DFT results

TiNbRu6 (P4/mmm); r2SCAN; atomic volume: 14.3 Å³/atom
TiPtZn (#129); HSE06; DOS near EF (about ±0.2 eV): 0.353 states/eV per atom
HfNbC (R3m); LDA; DOS near EF (about ±0.2 eV): 0.665 states/eV per atom; ⟨vF⟩: 3.800 10⁵ m/s
Rb₂YSbTe₄ (#10); rSCAN; calculated direct band gap: 1.497 eV